Within r²SCAN, Mg on W's site in amorphous W50Si20N30 (mean over sites) (remark: a learned potential made the glass) is found to have a Bader charge of Mg of 1.67 e, a Bader volume of Mg of 4.9 Å³, a magnetic moment of Mg of 0 μB and a distance from Mg to its nearest atom of 2.04 Å.